the reaction NHNH* → NHN* + H* on Ir(100) by harmonic transition-state theory on optB88-vdW//rev-vdW-DF2 (remark: the same calculation in rev-vdW-DF2 missed its lab check on barriers) => log10 of the forward rate constant in s⁻¹ (200 °C) 2.5, log10 of the forward rate constant in s⁻¹ (300 °C) 4.4, log10 of the forward rate constant in s⁻¹ (400 °C) 5.8, log10 of the backward rate constant in s⁻¹ (300 °C, per site at unit coverages) 4.0, log10 of the reaction probability per collision from the gas (300 °C) 0.0
CH3OH* → CH3* + OH* on N(CH3)2-precovered Mo(321) (3.6 N(CH3)2/nm²), surface cell area 1.11 nm² by harmonic transition-state theory on rev-vdW-DF2 (remark: this method missed its lab check on clean surfaces' barriers) => log10 of the forward rate constant in s⁻¹ (200 °C) 6.2, log10 of the forward rate constant in s⁻¹ (300 °C) 7.4, log10 of the forward rate constant in s⁻¹ (400 °C) 8.3, log10 of the backward rate constant in s⁻¹ (300 °C, per site at unit coverages) -12.5, log10 of the reaction probability per collision from the gas (300 °C, if the layer doesn't block it) -6.7
the reaction Rh(chd)* + O* → Rh* + cyclo[CH(O)CHCH2CH2CHCH]* on Rh(100), chd: 1,3-cyclohexadiene by harmonic transition-state theory on r2SCAN+rVV10//rev-vdW-DF2 (remark: the same calculation in rev-vdW-DF2 missed its lab check on barriers; the saddle is only one stage's, and another may be higher; a lower path, on which other bonds change too, may exist; the barrier may be too low, as DFT didn't follow the whole path; the barrier may be far too high, as the path may not begin at the reactant's lowest pose; DFT didn't follow the whole path) => log10 of the forward rate constant in s⁻¹ (200 °C, per site at unit coverages) -7.6, log10 of the forward rate constant in s⁻¹ (300 °C, per site at unit coverages) -4.1, log10 of the forward rate constant in s⁻¹ (400 °C, per site at unit coverages) -1.7, log10 of the backward rate constant in s⁻¹ (300 °C, per site at unit coverages) 2.6
reaction Ru(cymene)(tmm)* → Ru(cyclo[C(CH(CH3)2)CHCHC(CH2)CHCH])(tmm)* + H* on Ru(0001) precovered with 3.8 NH per nm², 1.59 nm² cell, cymene: p-cymene, tmm: trimethylenemethane by harmonic transition-state theory on r2SCAN+rVV10//rev-vdW-DF2 (remark: the same calculation in rev-vdW-DF2 missed its lab check on clean surfaces' barriers; may be too fast, as any rise to the separated fragments isn't counted) => log10 of the forward rate constant in s⁻¹ (200 °C) 11.4, log10 of the forward rate constant in s⁻¹ (300 °C) 11.7, log10 of the forward rate constant in s⁻¹ (400 °C) 11.9